Simulation summary

| Formula | Space group | Method | Result |
|---|---|---|---|
| α-YSF | P4/nmm, no. 129 | r2SCAN | shear modulus 61 GPa; Young's modulus 155 GPa |
| Bi2 Hf1 O4 Se1 | Pc, no. 7 | r2SCAN+rVV10 | density 8.83 g/cm³; energy above competing phases 565 meV/atom; cohesive energy 4.82 eV/atom; states at Fermi level 0.07 per eV per atom |
| TlDyTe4 | P4/nbm | r2SCAN | density 7.21 g/cm³; energy above competing phases 14 meV/atom |
| Cr1 F1 O1 | Pmmn, no. 59 | r2SCAN+rVV10 | largest atomic moment 2.43 μB; magnetisation 0.00 T; lead of parallel spins over the best other order -1 meV per magnetic atom |
| Co2 Ti1 Zn1 | Fm-3m, no. 225 | r2SCAN | volume 12.2 Å³ per atom |
| Ba1 Cu1 S4 V1 | P4/nbm, no. 125 | PBE | density 3.55 g/cm³; cohesive energy 4.45 eV/atom |
| Co5 Ni1 | P-3m1, no. 164 | r2SCAN | density 8.97 g/cm³; energy above competing phases 29 meV/atom; cohesive energy 4.70 eV/atom; states at Fermi level 0.73 per eV per atom |
| Re2 Ti1 | I4/mmm, no. 139 | PBE | density 15.42 g/cm³; energy above competing phases -30 meV/atom; cohesive energy 7.32 eV/atom; states at Fermi level 0.54 per eV per atom |